Computed values

When the (0001) surface plane of AsBi₂Ti₆ (P-62m) (Ti₃As-terminated, with Ti₃Bi₂ beneath and, on the other side, Ti₃Bi₂-terminated, with Ti₃As beneath) is calculated with r²SCAN, the averaged surface energy E_surf is 1.57 J/m^2 and the mean surface stress (fxx + fyy)/2 (tension positive) is 0.5 N/m.
When the (111) surface plane of Cr₃NNb₃ (Fd-3m) (terminated by 3 Nb, with CrN₃ beneath and, on the other side, terminated by 3 Cr, with 3 Nb beneath) is calculated with r²SCAN, the averaged surface energy E_surf is 2.37 J/m^2 and the mean surface stress (fxx + fyy)/2 (tension positive) is 0.8 N/m.
When the (001) surface of ZrTiGe2Te2 (P4mm) (ending in Te over Zr and, on the other side, ending in Te over Ti) is calculated with r2SCAN+rVV10, the averaged surface energy E_surf is 0.24 J/m^2, the energy per unit area to cleave the crystal is 30.4 meV Å⁻² and the mean surface stress (fxx + fyy)/2 (tension positive) is 0.6 N/m.
We ran r²SCAN on the (10-10) surface plane of palladium monotelluride (PdTe) (R3m) (Pd-terminated, with 2 Te (out of 3 Te) and 2 Pd beneath and, on the other side, terminated by Te (out of 3 Te), with 2 Pd beneath) and found that its averaged surface energy E_surf is 0.51 J/m^2 and its mean surface stress (fxx + fyy)/2 (tension positive) is 0.9 N/m.
We ran r²SCAN on the (011) surface plane of Al₄Ir₃Mn (Pmmm) (MnAl-terminated, with IrAl beneath and, on the other side, IrAl-terminated, with IrAl and IrAl beneath) and found that its averaged surface energy E_surf is 2.09 J/m^2 and its mean surface stress (fxx + fyy)/2 (tension positive) is 2.0 N/m.
When the (011) surface plane of Ba₂OSnSr (Imma) (Sr-terminated, with O beneath and, on the other side, Sn-terminated, with 2 Ba beneath) is calculated with r2SCAN+rVV10, the averaged surface energy E_surf is 0.90 J/m^2 and the mean surface stress (fxx + fyy)/2 (tension positive) is 0.4 N/m.
When the (001) surface plane of Ca₂Co₃O₈ (P-1) (Ca-terminated, with 4 O beneath) is calculated with r2SCAN+U, the averaged surface energy E_surf is 1.16 J/m^2 and the mean surface stress (fxx + fyy)/2 (tension positive) is -1.0 N/m.
When the (100) surface of HoCd (Pm-3m) (ending in Ho over Cd and, on the other side, ending in Cd over Ho) is calculated with r²SCAN, the averaged surface energy E_surf is 1.28 J/m^2 and the mean surface stress (fxx + fyy)/2 (tension positive) is 1.2 N/m.
We ran r²SCAN on the (110) surface plane of Ba₂Lu₂O₅ (Ima2) (terminated by half a plane of Lu, with BaO beneath) and found that its averaged surface energy E_surf is 1.06 J/m^2, its bulk CBM minus lowest unoccupied surface-state energy is 1.01 eV and its mean surface stress (fxx + fyy)/2 (tension positive) is 0.3 N/m.
When the (10-10) surface plane of BPt₂Y (P6₂22) (terminated by half a plane of Pt, with YB beneath and, on the other side, terminated by half a plane of Pt, with Pt beneath) is calculated with r²SCAN, the averaged surface energy E_surf is 1.83 J/m^2 and the mean surface stress (fxx + fyy)/2 (tension positive) is 1.7 N/m.
When the (110) surface plane of CaMo₂O₈Sr (I-4m2) (terminated by 2 O, with CaMo beneath and, on the other side, terminated by 2 O, with SrMo beneath) is calculated with r²SCAN, the averaged surface energy E_surf is 0.54 J/m^2, the energy of filled surface states above the top of the valence band is 0.44 eV and the mean surface stress (fxx + fyy)/2 (tension positive) is 0.9 N/m.
When the (01-12) surface plane of Mn₃RhSe₆ (R3) (Se-terminated, with Se and 2 Mn beneath and, on the other side, terminated by 2 Se, with MnRh beneath) is calculated with r²SCAN, the averaged surface energy E_surf is 0.45 J/m^2 and the mean surface stress (fxx + fyy)/2 (tension positive) is 0.9 N/m.